DFT results

aluminum grain-boundary diffusion along the CSL Σ5 (310)[001] symmetric tilt boundary in face-centred cubic copper by DFT (PBEsol) (remark: the same calculation in r2SCAN missed its lab check) → Q along [001] (formation + migration) 0.94 eV
diffusion of C along the boundary of a Σ7 (321)[-111] symmetric tilt bicrystal of fcc Rh by DFT (PBEsol) (remark: the same calculation in r2SCAN missed its lab check) → Q along [-111] (formation + migration) 0.56 eV, Q along [1-45] (formation + migration) 0.94 eV, activation energy difference relative to bulk diffusion, along the easiest direction -1.26 eV, activation energy in the easiest direction minus the bulk value, plus the segregation energy -1.67 eV
diffusion of Ga along the boundary of a Σ7 (321)[-111] symmetric tilt bicrystal of fcc Al by RPBE (remark: the same calculation in r2SCAN missed its lab check) → Q along [-111] (formation + migration) 0.77 eV, Q along [1-45] (formation + migration) 0.77 eV